Formula	Case	Functional	Remark	Result
a-InGaZnO4	In atom (bonded to 5 O; 3.86 Å from the defect) at an O vacancy (charge 0; the missing O was bonded to 1 In, 1 Ga and 1 Zn; nearest metals In at 1.6 Å, Ga at 1.7 Å, Zn at 2.2 Å, Zn at 3.0 Å and Ga at 3.6 Å)	r2SCAN	such values missed their lab check, which had only other elements; a learned potential made the glass	¹¹⁵In NMR quadrupolar coupling parameter C_Q 183 MHz; asymmetry parameter of the nuclear quadrupole interaction 0.65
the aqueous cleavage of the Ga-P bond of Ga(OH)2(H2O)-PH2 (a cluster model of GaP) by HF	no further explicit waters, etchant at 1 mol/L, a path on which the metal first binds the new group	LC-ωPBE-D3(BJ)/SMD//B3LYP-D4	this method missed its lab check; the metal has fewer neighbors than in many solids, so may react far more easily than its film; the metal may hold too few waters; ωB97M-V's barriers on metals are below measured ones	ΔG‡ at 25 °C (maximum rise in G from the reactants or any prior minimum) 65.8 kJ/mol; log10 of the pseudo-first-order Eyring rate constant per bond in s⁻¹ at 25 °C and 1 mol/L etchant 1.3
bare Ru(0001)	surface Ru atom (bonded to 9 Ru, and to S of the adsorbate; level with the adsorbate-free surface's top heavy atom; one of 2 alike) beside reacted MeSH (split into CH3S (on Ru) and H (on Ru)), coverage 0.99 per nm²	r2SCAN ΔSCF on r2SCAN+rVV10 geometries	its lab check passed, but had no case like this; other products may be lower	Ru 3d5/2 binding energy (referenced to the Fermi level, calibrated to one measured line) 279.72 eV; Ru 3d5/2 binding energy shift relative to the substrate peak -0.27 eV; initial-state Ru 3d5/2 chemical shift referenced to the substrate signal -0.25 eV; final-state term of ΔE_B(Ru 3d5/2) relative to the substrate peak -0.02 eV
β-Si3N4(0001) with 6.0 OH and 6.0 NH per nm²	(ethylcyclopentadienyl)(pyrrolyl)ruthenium adsorbed, 1.50 nm² cell	HSE06-D3(BJ)//r2SCAN+rVV10	not checked against measurements; the slab has a lower form	adsorption energy for molecular (undissociated) adsorption, negative if favorable -1.11 eV